Formula; Space group; System; Theory; Remark; Isotropic ⁹¹Zr hyperfine coupling a [MHz]
HfZrO₄; Pc, monoclinic; La_Hf–Va_O center, polar orthorhombic phase, Hf and Zr in alternate (001) planes, charge -2, spin 1/2, on the O site with 2 Hf and 1 Zr at a mean 2.11 Å, about C1 symmetry, nucleus: Zr with 7 O at 2.04 to 2.33 Å, 6.19 Å from the atom with the most spin; DD-PBE0 on HSE06 geometries; "hardly checked against measurements for such a metal; much of the isotropic part may be the PAW potential's error; the isotropic part is numerically unsure by about 3 MHz; the orbital term is left out, and may be large; the isotropic part lacks core polarization"; 8.35
zircon (ZrSiO₄); -; Va_O–Va_Si center, charge -3, spin 1/2, about Cs symmetry, nucleus: Zr with 7 O at 2.00 to 2.36 Å, 3.71 Å from the atom with the most spin; hybrid DFT (HSE06); "hardly checked against measurements for such a metal; much of the isotropic part may be the PAW potential's error; the isotropic part is numerically unsure by about 3 MHz; the orbital term is left out, and may be large; the isotropic part lacks core polarization"; -22.4
monoclinic ZrO₂; -; Ga_Zr–Ge_Zr center, charge 0, spin 1/2, about C1 symmetry, nucleus: Zr with 7 O at 2.04 to 2.37 Å, 4.83 Å from the atom with the most spin; PBEsol on HSE06 geometries; "a lower, rearranged state exists; the isotropic part is numerically unsure by about 3 MHz; the isotropic part lacks core polarization"; -1.59
o-HfO₂; Pca2₁, orthorhombic; F_O–Zr_Hf center, charge 0, spin 1/2, on the O site with 3 Hf at a mean 2.10 Å, about C1 symmetry, nucleus: Zr with 6 O at 2.10 to 2.38 Å and 1 F at 2.21 Å, part of the defect and with the most spin; PBEsol on HSE06 geometries; "hardly checked against measurements for such a metal; much of the isotropic part may be the PAW potential's error; the isotropic part is numerically unsure by about 3 MHz; the electron may be partly the host's own; the orbital term is left out, and may be large; the isotropic part lacks core polarization"; 57.0